Calculated properties

We ran HSEsol on Nb6Si3S3Te2Se (space group P31m, trigonal) and found that its density of states within about 0.4 eV of the Fermi level is 0.279 states/eV per atom. We ran BEEF-vdW on V_{Se}^{×} (site 3 of 4) in Ge7S3Se4 (space group Cm, monoclinic) (42-atom cell, chemical potentials of the pure elements) (remark: doubtful: it includes the strain energy of another functional's geometry) and found that its formation energy is 1.88 eV. When the (100) surface of RbK2OsO4 (space group I-4m2) (12.7 Å film) is calculated with r²SCAN, the electron affinity is 3.45 eV. When a neutral Ti-on-Al antisite in Ti2IrRhNi2Al2 (space group P-4m2) (32-atom cell, from the pure elements) is calculated with r²SCAN, the formation energy is 0.97 eV. When Ta substituting for Ti in ZrTi2N4 (space group Cmcm) (1 in 12) is calculated with MACE-MPA-0 (machine-learned potential), the substitution energy is 0.13 eV. We ran LDA on Al4As3Sb (space group Cm, monoclinic) (remark: doubtful: it includes the strain energy of another functional's geometry) and found that its formation energy is -0.36 eV/atom. We ran HSE on Ca_{Ti} in LiNbO3-type ZnTiO3 (space group R3c, rhombohedral) (substituted fraction x = 1/8) and found that its calculated widest gap near the Fermi level is 3.622 eV, its calculated gap between filled and empty levels is 0.509 eV, its net spin moment of the cell is 2 μB and its largest spin moment on one atom is 0.284 μB. As measured, undoped ZnTiO3 (R-3) has a band gap of 3.1 eV. We ran r²SCAN on Sr2Pd3CuZn4 (space group P-4m2, tetragonal) and found that its formation energy is -0.47 eV/atom. When a (11-20)-oriented surface of SrCuGe (space group P-6m2, hexagonal) (10.4 Å thick layer) is calculated with r²SCAN+D3(BJ)+SOC (remark: doubtful: it includes the strain energy of another functional's geometry), the surface energy is 1.16 J/m2. We ran HSE on V_{O}^{×} (site 6 of 6) in MgCdZn4O6 (space group Pm, monoclinic) (24-atom cell, chemical potentials of the pure elements) and found that its formation energy is 3.29 eV. We ran r²SCAN on Cl_{Te} (3-fold site) in Fe3Te4 (space group R-3, rhombohedral) (substituted fraction x = 1/16) and found that its density of states within about 0.4 eV of the Fermi level is 0.563 states/eV per atom, its spin polarisation near the Fermi level is 8.02 %, its net spin moment of the cell is 29.49 μB and its largest spin moment on one atom is 2.862 μB. We ran LDA+U on W_{V} in zircon-type BiVO4 (W doping level: 12.5%) and found that its calculated widest gap near the Fermi level is 1.905 eV and its calculated gap between filled and empty levels is 0.990 eV. We ran PET-OMat-S (machine-learned potential) on CaHgBr2 (space group R-3m, rhombohedral) and found that its volume is 46.4 Å³/atom. We ran HSE on a neutral La vacancy in SrMgLaIn (space group F-43m) (32-atom cell) and found that its density of states within about 0.4 eV of the Fermi level is 0.461 states/eV per atom. When Pb4SnSe4Te (space group Cm, monoclinic) is calculated with GGA-PBEsol (remark: doubtful: it relaxed to a cell whose proportions differ from the given one's by over 8%), the formation energy is -0.49 eV/atom. When Rb4KI5 (space group I4/mmm, tetragonal) is calculated with GGA-PBEsol, the formation energy is -1.64 eV/atom. When Cu2HgGeSe3Te (space group Amm2, orthorhombic) is calculated with BEEF-vdW (remark: doubtful: it includes the strain energy of another functional's geometry), the formation energy is -0.15 eV/atom. We ran HSE on a (110)-oriented surface of RbNbS3 (space group Cmc2_1, orthorhombic) (12.2 Å thick layer) and found that its ionization potential is 5.11 eV. We ran mBEEF on a (010)-oriented surface of CsPdBr3 (space group C2/m, monoclinic) (16.1 Å thick layer) and found that its electron affinity is 4.78 eV. We ran HISS on Ti4Cu3Ag3 (space group Amm2, orthorhombic) (remark: not the ground state; doubtful: the cell and its end members may not have kept one structure) and found that its energy of mixing from Ti2Cu3 and Ti2Ag3 in the I4/mmm structure is 43.91 meV/atom. When a (100)-oriented surface of Hf8Al (space group I4/mmm, tetragonal) (9.4 Å thick layer) is calculated with r²SCAN, the work function is 3.43 eV. When a neutral O vacancy (4-fold site) in Ni3O4 (space group Cmmm) (28-atom cell, O-rich) is calculated with GGA-PBEsol (remark: doubtful: the cells may be in different spin or electronic states, so their differences needn't come from the stated change), the formation energy is 0.97 eV. We ran HISS+SOC on a (001)-oriented surface of ScAgTe2 (space group P-42_1m, tetragonal) (13.7 Å thick layer) (remark: doubtful: it includes the strain energy of another functional's geometry) and found that its surface energy is 0.34 J/m2. When Ba4SbI5 (space group C2/m, monoclinic) is calculated with r²SCAN, the formation energy is -2.03 eV/atom.